The band of the O-H stretch of OH bonded to La and Si (one mode per cell) at the reacting site before the step La-O-H* + HfCl4 → La-O-HfCl3* + HCl (earlier: LaCp3 binds at O-H and loses Cp as CpH, then H2O replaces the grafted group's Cp with OH, releasing CpH (twice)) on hydroxylated α-cristobalite SiO₂(101) (single silanols, 4.9 OH/nm²) (slab model with a cell area of 1.6 nm²) was studied in rev-vdW-DF2 (remark: other bonds also changed, which the equation doesn't show), where its ⟨d⟩ of the stretching bonds equals 0.976 angstrom.